Calculations on a V_O in a stack of (001) m-HfO$_2$ between (001) TaN electrodes (N = 7.5×10¹³ cm⁻², m-HfO$_2$ site coordinated to 3 Hf, 4.4 Å from the electrode's outermost plane at interface 1) with r2SCAN (remark: one site in one model) yield a shortest Hf···Hf distance across the vacancy site of 3.42 Å. Calculations on an O vacancy in a stack of orthorhombic Hf0.5Zr0.5O2 between TiN(111) electrodes (in Hf$_{0.5}$Zr$_{0.5}$O$_2$ (orthorhombic), d = 4.4 Å from the outer electrode plane at interface 1, bonded neighbors 2 Hf + 1 Zr, 6.3x10^13 cm^-2) with r2SCAN (remark: one site in one model) yield a shortest Hf···Hf distance across the vacancy site of 3.16 Å.